{"compound": "surface reaction MoNBr₃(ads) → MoNBr₂(ads) + Br(ads) on the Mo/N-terminated (001) plane of β-Mo₂N", "method": "rev-vdW-DF2", "remark": "this method puts whole depositions too far uphill", "reaction energy E_rxn, non-interacting separate adsorbates [eV]": -0.06}
{"compound": "dissociation of adsorbed CF₂C(O)CHC(CF₂)O into adsorbed CF₂C(O)CHC(CF)O and F on Cu(111)", "method": "rev-vdW-DF2", "remark": "not checked against measurements", "reaction energy E_rxn, non-interacting separate adsorbates [eV]": 0.34}
{"compound": "reaction Co(tmeda)* → Co(CH3N(CH2)CH2CH2N(CH3)CH3)* + H* on Al/Co-terminated CoAl(110)", "system": "tmeda: tetramethylethylenediamine", "method": "r2SCAN+rVV10//rev-vdW-DF2", "remark": "this method puts whole depositions too far uphill; the energy of spin polarization is rev-vdW-DF2's; the slab's lower magnetic state isn't used", "reaction energy E_rxn, non-interacting separate adsorbates [eV]": -0.21}
{"compound": "dissociation of adsorbed HCHO into adsorbed CH₂ and O on Ir(211)", "method": "rev-vdW-DF2", "remark": "not checked against measurements", "reaction energy E_rxn, non-interacting separate adsorbates [eV]": -0.66}
{"compound": "the reaction CH3N(CH)CHCN(CH2)CH3* + O* → CH3N(C)CHCN(CH2)CH3* + OH* on Co(0001)", "method": "rev-vdW-DF2", "remark": "not checked against measurements", "reaction energy E_rxn, non-interacting separate adsorbates [eV]": 0.02}
{"compound": "the reaction H2* → 2 H* on Al-terminated θ-CuAl2(001)", "method": "optB88-vdW//rev-vdW-DF2", "remark": "not checked against measurements", "reaction energy E_rxn, non-interacting separate adsorbates [eV]": -0.22}
{"compound": "the reaction cyclo[C(CH3)CH2CH2CH2CH]* → cyclo[C(CH3)CH2CH2CHCH]* + H* on Al/Sc-terminated Al3Sc(111)", "method": "optB88-vdW//rev-vdW-DF2", "remark": "not checked against measurements", "reaction energy E_rxn, non-interacting separate adsorbates [eV]": -0.08}
{"compound": "Si(001)-(2×1):H at an in-plane strain of +1.5%", "system": "reaction H(g) + H* → H2(g) (abstraction by a radical) at a surface Si atom, surface cell area 2.44 nm²", "method": "HSE06-D3(BJ)//r2SCAN+rVV10", "remark": "not checked against measurements", "E_rxn (separated products vs. separated reactants) [eV]": -1.10, "reaction energy from separated reactants to adsorbed products, before desorption [eV]": -1.15, "energy cost of desorbing the gaseous product from the surface [eV]": 0.05}
{"compound": "BH₂N(C(CH₃)(NCH₃))(CH₃)* → BHN(C(CH₃)(NCH₃))(CH₃)* + H* on the Ru(0001) surface", "method": "r2SCAN+rVV10//rev-vdW-DF2", "remark": "not checked against measurements", "reaction energy E_rxn, non-interacting separate adsorbates [eV]": -0.11}
{"compound": "Al(N(CH₃)₂)Cl₂* → AlCl₂* + N(CH₃)₂* on the Al-terminated Al₃Ta(110) surface", "method": "RPBE//rev-vdW-DF2", "remark": "this method puts whole depositions too far uphill", "reaction energy E_rxn, non-interacting separate adsorbates [eV]": 0.51}
{"compound": "the reaction CH2CCH2* → CH2CCH* + H* on N-terminated ε-TaN(10-11)", "method": "RPBE//rev-vdW-DF2", "remark": "not checked against measurements", "reaction energy E_rxn, non-interacting separate adsorbates [eV]": -0.74}
{"compound": "a-SiO₂ with a surface OH coverage of 4.1 per nm²", "system": "reaction MoOF4 → MoOF3* + F* at a full inhibitor layer of bis(dimethylamino)dimethylsilane (bound by SiMe2(NMe2)2 + H* → SiC4H12N* + C2H7N; 2.1 per nm²), 1.45 nm² surface unit cell", "method": "rev-vdW-DF2//r2SCAN+rVV10", "remark": "not checked against measurements; a product has no bond to the surface, and might desorb; one patch of a glass that a learned potential made; the slab has a lower form", "ΔE_r for forming the adsorbed products from the non-interacting reactants [eV]": -0.55}
{"compound": "elementary step SiH₂Cl₂* → SiH₂Cl* + Cl* on the Si termination of C54-TiSi₂(111) at 8.8 nm⁻² Si precoverage", "system": "1.36 nm² surface supercell", "method": "r2SCAN+rVV10//rev-vdW-DF2", "remark": "not checked against measurements", "reaction energy E_rxn, non-interacting separate adsorbates [eV]": -0.53}
{"compound": "surface reaction Al(CH₃CH(CH₂)CH₃)Cl₂(ads) → AlCl₂(ads) + CH₃CH(CH₂)CH₃(ads) on IrAl(110), Al/Ir-terminated", "method": "RPBE//rev-vdW-DF2", "remark": "this method puts whole depositions too far uphill", "reaction energy E_rxn, non-interacting separate adsorbates [eV]": -0.31}
{"compound": "HCOOH* → CHOH* + O* on Cp-precovered Mo(110) (2.3 Cp/nm²)", "system": "1.75 nm² surface supercell", "method": "rev-vdW-DF2", "remark": "not checked against measurements", "reaction energy E_rxn, non-interacting separate adsorbates [eV]": -1.29}
{"compound": "reaction I2* → 2 I* on Si-terminated TaSi₂(101̄2)", "method": "RPBE//rev-vdW-DF2", "remark": "not checked against measurements; the surface itself rearranges", "reaction energy E_rxn, non-interacting separate adsorbates [eV]": -1.78}
{"compound": "reaction RhCp(CO)2* + H* → Rh(CO)2* + CpH* on Rh(111)", "method": "rev-vdW-DF2", "remark": "this method puts whole depositions too far uphill", "reaction energy E_rxn, non-interacting separate adsorbates [eV]": -0.21}
{"compound": "4H-SiC(112̄0) with all other sites capped by H", "system": "reaction SiCl2(g) → SiCl2* (addition to dangling bonds; one Si atom bonds to the bare site) at a bare Si atom, H bonded to a neighbouring C, A = 1.07 nm² per cell", "method": "r2SCAN+rVV10", "remark": "not checked against measurements", "reaction energy relative to the separated reactants [eV]": -1.88}
{"compound": "Cl dissociation step SiCl₂N(C(CH₃)(NCH(CH₃)₂))(CH(CH₃)₂)(ad) → SiClN(C(CH₃)(NCH(CH₃)₂))(CH(CH₃)₂)(ad) + Cl(ad) on the Ni/Si-terminated NiSi(111) slab", "method": "RPBE//rev-vdW-DF2", "remark": "not checked against measurements; the surface itself rearranges", "reaction energy E_rxn, non-interacting separate adsorbates [eV]": -0.63}
{"compound": "Ti(NH₂)I(a) → Ti(NH)I(a) + H(a) on TiN(100)-N/Ti", "method": "rev-vdW-DF2", "remark": "this method puts whole depositions too far uphill", "reaction energy E_rxn, non-interacting separate adsorbates [eV]": 0.66}
{"compound": "the reaction CH2CHCH* → CHCHCH* + H* on Si-terminated PtSi(011) (axes b < a < c)", "method": "optB88-vdW//rev-vdW-DF2", "remark": "not checked against measurements", "reaction energy E_rxn, non-interacting separate adsorbates [eV]": 0.32}
{"compound": "fluorosilicate glass (SiOF) with 7% F (modelled as Si36F8O68)", "system": "reaction Si-F + H2O → Si-OH + HF of one molecule with one Si-F bond, at one 1.58 Å bond picked as typical, with the attacked Si bonded to F at 1.58, O at 1.60, O at 1.62 and O at 1.62 Å, and the leaving F to 1 Si", "method": "rev-vdW-DF2 on r2SCAN+rVV10 geometries", "remark": "the same calculation in r2SCAN+rVV10 missed its lab check on reaction energies; the glass is a bond-switching model", "reaction energy ΔE (from the isolated molecule and bare glass, byproduct released as gas, negative if favorable) [eV]": 0.31}
{"compound": "dissociation of adsorbed BF₃ into adsorbed BF₂ and F on W(110)", "method": "optB88-vdW//rev-vdW-DF2", "remark": "not checked against measurements", "reaction energy E_rxn, non-interacting separate adsorbates [eV]": 0.12}
{"compound": "the reaction SiCl2I2* → SiClI2* + Cl* on Si-terminated IrSi(011) (axes b < a < c)", "method": "rev-vdW-DF2", "remark": "not checked against measurements", "reaction energy E_rxn, non-interacting separate adsorbates [eV]": -1.79}
{"compound": "reaction W((CH3)3CN)2(N(CH3)2)2* + H* → W((CH3)3CN)2(N(CH3)2)* + HN(CH3)2* on Si-terminated tetragonal WSi2(112)", "method": "r2SCAN+rVV10//rev-vdW-DF2", "remark": "this method puts whole depositions too far uphill", "reaction energy E_rxn, non-interacting separate adsorbates [eV]": -1.11}
{"compound": "Si-rich hydrogenated amorphous silicon nitride (a-SiN:H, 13 at.% H, Si₅₂N₅₆H₁₆ supercell)", "system": "reaction Si-Si + HF → Si-F + H-Si of one molecule with one Si-Si bond, mean of representative bonds, n = 3", "method": "rev-vdW-DF2 on r2SCAN+rVV10 geometries", "remark": "the same calculation in r2SCAN+rVV10 missed its lab check on reaction energies; the glass is a bond-switching model; many such bonds gave no path", "ΔE_rxn (vs. free molecule + empty glass, negative = favourable) [eV]": -0.61}
{"compound": "Ge(001)-(2×1):H at an in-plane strain of −3.0%", "system": "reaction H* + H* → H2(g) (recombinative desorption) at neighbouring atoms of two dimers in one row (Ge-H and Ge-H), surface cell area 2.41 nm²", "method": "HSE06-D3(BJ)//r2SCAN+rVV10 with a ωB97M-V cluster correction", "remark": "not checked against measurements", "ΔE_rxn (separated products) [eV]": 1.79}
{"compound": "the reaction COOH* → CO2* + H* on Ni(111)", "method": "r2SCAN+rVV10//rev-vdW-DF2", "remark": "not checked against measurements", "reaction energy E_rxn, non-interacting separate adsorbates [eV]": -0.01}
{"compound": "reaction Mo(N(CH3)2)2* → Mo(CH3NCH2)(N(CH3)2)* + H* on Si-terminated tetragonal MoSi2(112)", "method": "r2SCAN+rVV10//rev-vdW-DF2", "remark": "this method puts whole depositions too far uphill", "reaction energy E_rxn, non-interacting separate adsorbates [eV]": 0.10}
{"compound": "the reaction Hf(N(CH3)2)3(NH2)* → Hf(N(CH3)2)2(NH2)* + N(CH3)2* on Hf/N-terminated HfN(100)", "method": "rev-vdW-DF2", "remark": "this method puts whole depositions too far uphill; the program warned about an electronic state", "reaction energy E_rxn, non-interacting separate adsorbates [eV]": 0.67}
{"compound": "reaction Co(tmeda)Cl2* + SiH3* → Co(tmeda)Cl* + SiH3Cl* on Si-terminated CoSi2(111)", "system": "tmeda: tetramethylethylenediamine", "method": "optB88-vdW//rev-vdW-DF2", "remark": "this method puts whole depositions too far uphill", "reaction energy E_rxn, non-interacting separate adsorbates [eV]": -0.11}
{"compound": "CHCHCHC* ⟶ CCHCHC* + H* at the Al-terminated (110) facet of γ-phase TiAl", "method": "RPBE//rev-vdW-DF2", "remark": "not checked against measurements", "reaction energy E_rxn, non-interacting separate adsorbates [eV]": -0.25}